Calculated properties

Ta<sub>2</sub>As<sub>3</sub>P (space group P1, #1) / DFT-HSE06 / mixing enthalpy with respect to C2/m TaP<sub>2</sub> and C2/m TaAs<sub>2</sub>: 8.884 meV/atom
Ta4As5P3 (space group P1) / SCAN (remark: doubtful: it includes the strain energy of another functional's geometry) / mixing enthalpy with respect to C2/m TaP<sub>2</sub> and C2/m TaAs<sub>2</sub>: 13.07 meV/atom